DFT-r2SCAN run on Hf4AlSi4 (001) [C2/m], terminated by HfSi over HfSi and HfSi finished: work function = 3.77 eV
DFT-r2SCAN run on ScHf2NiIr2Al3 (011) [Amm2], terminated by a half-occupied layer of Al over HfNiAl, Al and Ir finished: work function = 4.27 eV
DFT-r2SCAN run on CaMgNi4 [F-43m], (111) surface, ending in Ni over Mg finished: work function = 3.64 eV
DFT-r2SCAN run on TiTaN (110) [Pnma], terminated by Ta over TiN finished: work function = 3.82 eV
DFT-r2SCAN run on Li2Tm3Ge3 [Cmcm], (001) surface, ending in Ge over Li finished: work function = 4.71 eV
DFT-r2SCAN run on HfCo3B2 (10-11) [P6/mmm], terminated by B over HfCo2 finished: work function = 4.58 eV
DFT-r2SCAN run on Mn3Co20B6 (111) [Fm-3m], terminated by Co over Mn finished: work function = 4.64 eV
DFT-r2SCAN run on LaNi2Al3 [Cmcm], (100) surface, ending in NiAl over NiAl finished: work function = 4.44 eV